When the etch step (*GeF)(*Si)2SiF + H(g) → (*Si)2SiHF + *GeF• (H• breaking the Si-Ge dimer bond, from the Si side) on F-covered Si0.5Ge0.5(100) surface (2×1, 1 F on each dimer atom) (at a site with one Si that starts bonded to F at 1.60, Si at 2.35, Si at 2.36 and Ge at 2.47 Å, whose 2.47 Å bond breaks, 1.22 nm² cell) is calculated with r2SCAN+rVV10 (remark: one random arrangement of the alloy), the final-state length of the newly formed Si–H bond is 1.49 angstrom.